LAK on r²SCAN geometries gives an O atom (bonded to 2 In and 1 Ga; 2.59 Å from the defect) at interstitial H (charge -1; as a hydroxyl; nearest metals Ga at 2.4 Å, In at 2.5 Å, Zn at 2.5 Å, In at 2.8 Å and In at 2.8 Å) in a-InGaZnO₄ model prepared by cooling at 270 K/ps (remark: such values missed their lab check; a learned potential made the glass; metals trap two of the electrons, and in HSE06 such forms are almost never as stable as charge +1; includes a lasting rearrangement of the glass) a quadrupole coupling C_Q of ¹⁷O of 4.66 MHz.